Q: What does r²SCAN give for half-Heusler SnNiTi?
A: The mean longitudinal polar phonon is 36 meV.

Task: estimate the r²SCAN result for Sr<sub>6</sub>GeO<sub>8</sub> in Fm-3m.
Answer: mean longitudinal polar phonon 60 meV

Task: estimate the r2SCAN+rVV10 and r2SCAN result for SrBaTeSe in R3m.
Answer: mean longitudinal polar phonon 21 meV

Task: estimate the r²SCAN result for ScInS2 in R-3m.
Answer: mean longitudinal polar phonon 25 meV

Q: What does r2SCAN+rVV10 and r2SCAN give for MgAgLaTe<sub>3</sub> in P2<sub>1</sub>/m?
A: The mean longitudinal polar phonon is 22 meV.

Q: What does r²SCAN give for NaTbS2 in R-3m?
A: The mean longitudinal polar phonon is 38 meV.

Q: What does r²SCAN give for Mg<sub>5</sub>SrP<sub>4</sub> in P-3m1?
A: The mean longitudinal polar phonon is 37 meV.

Q: What does r2SCAN+rVV10 and r2SCAN give for CdI2-type MgI<sub>2</sub>?
A: The mean longitudinal polar phonon is 31 meV.